| Crystal | Space group | Functional | Result |
|---|---|---|---|
| Ir<sub>3</sub>FeHf<sub>2</sub> | No. 65 | GGA-PBEsol | magnetization M 0.35 Bohr magnetons per atom |
| PbPdMgLi | No. 216 | AM05 | average volume per atom 17.8 Å3/atom |